Calculated properties

* the reaction (CH3)3CNH2* → CH3C(CH2)(CH3)NH2* + H* on Mo(110) precovered with 1.7 C6H6 per nm², 1.75 nm² cell: RPBE//rev-vdW-DF2 activation energy from the adsorbed reactant 0.98 eV
* Al(CH3)Cl(a) → Al(CH3)(a) + Cl(a) on the Rh(100) facet: r²SCAN+rVV10//rev-vdW-DF2 (remark: the same calculation in rev-vdW-DF2 missed its lab check; the path may rise further; only an estimate, as no saddle converged) activation energy from the adsorbed reactant 0.36 eV
* loss of one H atom from adsorbed N2H4 to the Ru(0001) surface, leaving NH2NH* and H*, at a C2H5 precoverage of 5.9 per nm², simulation cell of 1.02 nm² in the surface plane: r²SCAN+rVV10//rev-vdW-DF2 (remark: the same calculation in rev-vdW-DF2 missed its lab check on clean surfaces' barriers) activation energy from the adsorbed reactant 0.64 eV, reverse activation energy relative to the separately adsorbed products 1.57 eV, ETS(covered) − ETS(clean), both relative to the gas phase 0.93 eV
* the reaction CH3* → CH2* + H* on Ir(211) precovered with 8.2 CH3 per nm², 1.09 nm² cell: RPBE//rev-vdW-DF2 (remark: the barrier may be too high, as the path starts above the reactants' lowest state) activation energy from the adsorbed reactant 0.64 eV, ETS(covered) − ETS(clean), both relative to the gas phase 2.17 eV